Computed values

According to rev-vdW-DF2, MoF4/Mo(110) has a shortest bond from adsorbate Mo to surface Mo of 2.59 Å, a shortest bond from adsorbate F to surface Mo of 2.19 Å and a Mo-F bond length within the adsorbate of 2.01 Å.